First-principles data

| compound | space group | case | functional | remark | specific surface energy [J m-2] |
|---|---|---|---|---|---|
| TlY2Pa3O12 | P-3m1 | (0001) face | r²SCAN | may be polar | 0.88 |
| La31YCTe23 | P1 | (110) face | r2SCAN+rVV10 | perhaps lowered by a distortion | 0.90 |
| Lu2InSi2 | P4/mbm | (221) face | r²SCAN | - | 1.10 |
| Ta35MoN18 | Cm | (111) face | r²SCAN | - | 2.74 |
| Tl8TiO6 | R-3 | (3-1-21) surface | r2SCAN+rVV10 | - | 0.34 |
| Hf2TiSi2 | P4/mbm | (221) surface | r²SCAN | - | 2.21 |
| InGaI3 | P2_1/c | (201) face | r2SCAN+rVV10 | - | 0.19 |
| ω-tungsten diboride | - | (10-13) face | r²SCAN | - | 2.50 |
| IGZO | P2/m | (001) face | r²SCAN | - | 0.48 |
| SrAgAlGe2 | I-4m2 | (112) face | r²SCAN | - | 0.61 |
| CaCoB2 | Pnma | (201) face | r²SCAN | - | 1.46 |
| (CO2)(TeF6) | P-1 | (1-14) surface | r2SCAN+rVV10 | - | 0.12 |
| Cu5O5N | P-1 | (01-1) face | r2SCAN+U+rVV10 | - | 1.39 |
| Co3Be2Al | P-3m1 | (01-11) face, no spin | r²SCAN | - | 2.85 |
| CsPb | I4_1/acd | (110) face | r2SCAN+rVV10 | perhaps lowered by a distortion | 0.29 |
| La2Pb5Sn3 | P4/mmm | (115) face | r²SCAN | - | 0.46 |